Within r2SCAN, migration of the Mg interstitial in AlN (path: the lowest for long-range travel within one plane, charge +2) (remark: not checked against measurements) is found to have a migration barrier of 1.86 eV.
Within r2SCAN, Al-doped antipolar o-ZrO2 (Pbca), Al on 6.25% of cation sites, 1.56% compensating and 3.12% uncompensated V_O as fractions of O sites (stress-free, one quasi-random Zr30Al2O61 cell) (remark: not checked against measurements) is found to have an energy relative to the polar Pca21 phase of 23.2 meV per formula unit.